Simulation summary

[r²SCAN] monoclinic V15CoC8 (Cm): compression modulus = 228 GPa
[r²SCAN] Ni7Cu3 (C2/m): largest local moment = 0.67 μB, J_s = 0.44 T, modulus of the electron spin polarization P(E_F) = 60 %, energy gain of the FM state over the most stable alternative spin configuration = 15 meV per magnetic atom; vs measured: Cu0.3Ni0.7 (alloy): saturation magnetisation 0.17 T (150 K, 23.4 nm thick film, at 4.5 kOe, polarized neutron reflectometry)
[r2SCAN+rVV10] orthorhombic Mg2CrN3 (Cmc21): ρ = 3.46 g cm⁻³, decomposition energy ΔE_d (compound minus competing phases) = 28 meV atom⁻¹, energy of cohesion = 4.52 eV per atom
[r²SCAN] trigonal HfTa3C2 (P-3m1): surface energy weighted by Wulff facet area fractions = 2.43 J/m², ECS flatness = 1, elongation of the Wulff shape = 1.07, sphericity of the Wulff shape = 0.88, formation energy of a 5 nm nanoparticle = -0.350 eV per atom
[r2SCAN, from the Fermi surface] MnAl4 (I4/m): mean plasma frequency = 3.92 eV
[r2SCAN+rVV10] Ag2GeTe2S (Cmc21): compression modulus = 49 GPa
[r²SCAN] rhombohedral Y3BiO6 (R-3): depth of the hole polaron level = 1.76 eV, E_ST(h⁺) = 0.781 eV
[r²SCAN] KScO2 (R-3m): net magnetization = 0.00 Bohr magnetons per atom
[r²SCAN] ZrFe2SiC (Cmcm): net magnetization = 0.00 Bohr magnetons per atom
[HSE06+D3] Cu3SnS4 (I-42m): E_f = -0.37 eV per atom
[the study of a defect in HSE06 (with r2SCAN's lattice and size correction)] Bi3VO7 (P-1), interstitial Au: depth of the defect donor level from the conduction band edge (HSE06 hybrid functional) = 1.45 eV, E_A − E_VBM of the defect (HSE06) = 2.52 eV, deepest defect level from the nearest band edge (HSE06) = 1.45 eV
[the study of adsorption in HSE06 (starting from r2SCAN's structures)] orthorhombic yttrium molybdate (Y2Mo3O12) (Pba2), (100) facet: energy of hydrogen adsorption with the Heyd–Scuseria–Ernzerhof (HSE06) functional = 0.48 eV
[r²SCAN] Cd2Sn2As3N (C2): net magnetization = 0.00 Bohr magnetons per atom
[r²SCAN] (001) tetragonal LaPt5Ge2 surface (I4/mmm): E_surf = 0.07 J/m²
[r2SCAN+rVV10] trigonal TaMn3 (P3m1): net magnetization = 0.00 Bohr magnetons per atom
[r²SCAN] orthorhombic La4Ni3Rh (Pmm2), H_i: binding energy (BE) of one additional H atom = 0.58 eV, partial atomic volume of a single added H atom = 7.1 Å³, M_tot(host cell + one H atom) − M_tot(host cell) = 0.00 μB
[an optimally tuned hybrid (PBE-based, with a spin-orbit correction)] LiGaS2 (Pna21): offset of the lowest direct gap above the band gap, calculated with the optimally tuned hybrid = 0.00 eV
[HSE06] triclinic nickel metavanadate: calculated minimum vertical gap between the valence and conduction bands = 3.18 eV
[r²SCAN] hexagonal ScNi6As4 (P-6m2): compression modulus = 160 GPa
[r²SCAN] hexagonal Cu3Sn (P63/mmc), dilute Os dopant: Cu-site substitutional solution enthalpy of Os = 1.20 eV, Cu-site substitutional solution enthalpy of Os at solute saturation = 1.20 eV, ΔV per Os-for-Cu substitution = 2.7 Å³, E_b(Os_Cu–vacancy) = -0.05 eV
[r²SCAN] hexagonal Hf2TaB6 (P6/mmm): net magnetization = 0.00 Bohr magnetons per atom
[r2SCAN+rVV10] orthorhombic Ca2CuGa (Pmc21): ρ = 3.55 g cm⁻³, decomposition energy ΔE_d (compound minus competing phases) = 35 meV atom⁻¹, energy of cohesion = 3.19 eV per atom, total DOS at the Fermi energy = 0.56 per eV per atom
[r²SCAN] hexagonal Ti12AlSi3C8 (P63/mmc): compression modulus = 186 GPa
[r²SCAN] monoclinic Zr8Ge7OsO32 (C2): E_f = -2.71 eV per atom
[r2SCANh] orthorhombic Sr24Sb8(BSeO2)(BO3)7 (Amm2): net magnetization = 0.00 Bohr magnetons per atom
[r²SCAN] (001) orthorhombic YPdAg surface (Cmcm): WF = 3.82 eV
[r2SCAN+rVV10] tetragonal In2BiS (I41/amd): calculated band gap E_g = 0.00 eV
[r²SCAN] triclinic Sr24MnIr7O48 (P-1): modulus of elasticity in shear = 47 GPa, elastic modulus = 121 GPa
[r²SCAN] monoclinic lithium lead iodide (LiPbI3) (P21/m), (001) facet: ionization potential = 6.79 eV
[r²SCAN] Ca3VN3 (Cmcm): modulus of elasticity in shear = 55 GPa, elastic modulus = 138 GPa
[r²SCAN] (111) cubic Hg3Tl surface (Pm-3m): r2SCAN molecular adsorption energy of H2O = -0.20 eV
[r²SCAN] Ag16Ge7O20(PO4) (P1), (101) surface: E_surf = 0.72 J/m²